Simulation summary

* YAgP2S6 (space group No. 163): r2SCAN+rVV10 shifted to the HSE06 gap refractive index at 589 nm (across c) 2.62, refractive index at 589 nm (along c) 2.35
* FeSb4 (space group No. 20): r2SCAN shifted to the HSE06 gap refractive index at 589 nm (along a) 5.31, refractive index at 589 nm (along b) 5.12, refractive index at 589 nm (along c) 5.30
* NpBr2Cl3 (space group Imm2): r2SCAN+rVV10 shifted to the HSE06 gap refractive index at 589 nm (along a) 1.85, refractive index at 589 nm (along b) 2.33, refractive index at 589 nm (along c) 2.38
* PbAu2F8 (space group No. 97): r2SCAN shifted to the HSE06 gap refractive index at 589 nm (across c) 1.70, refractive index at 589 nm (along c) 1.83
* MgSnSiO5 (space group No. 15): r2SCAN shifted to the HSE06 gap refractive index at 589 nm (at 11° from a) 1.74, refractive index at 589 nm (along b) 1.75, refractive index at 589 nm (at 34° from c) 1.76
* Ba3CaP2N6 (space group No. 164): r2SCAN shifted to the HSE06 gap refractive index at 589 nm (across c) 2.25, refractive index at 589 nm (along c) 2.06
* Mg2TiSnO6 (space group No. 146): r2SCAN shifted to the HSE06 gap refractive index at 589 nm (across c) 2.05, refractive index at 589 nm (along c) 2.00
* Sm3BiO7 (space group No. 63): r2SCAN shifted to the HSE06 gap refractive index at 589 nm (along a) 2.17, refractive index at 589 nm (along b) 2.15, refractive index at 589 nm (along c) 2.12
* BaRh2F12 (space group No. 2): r2SCAN+rVV10 shifted to the HSE06 gap refractive index at 589 nm (at 40° from c) 2.79, refractive index at 589 nm (at 45° from a) 3.33, refractive index at 589 nm (at 31° from b) 3.29
* NaY2SbO6 (space group No. 146): r2SCAN shifted to the HSE06 gap refractive index at 589 nm (across c) 1.87, refractive index at 589 nm (along c) 1.84
* C2H4N12 (space group No. 14): r2SCAN+rVV10 shifted to the HSE06 gap refractive index at 589 nm (at 13° from a) 1.75, refractive index at 589 nm (at 19° from c) 1.99, refractive index at 589 nm (along b) 2.19
* TlSnVBr6 (space group No. 149): r2SCAN+U+rVV10 shifted to the HSE06 gap refractive index at 589 nm (across c) 2.14, refractive index at 589 nm (along c) 2.40